## CH<sub>2</sub>C* → CHC* + H* on Ru(10-11)
optB88-vdW//rev-vdW-DF2 results
remark: the same calculation in rev-vdW-DF2 missed its lab check
activation barrier from the adsorbed reactant: 0.46 eV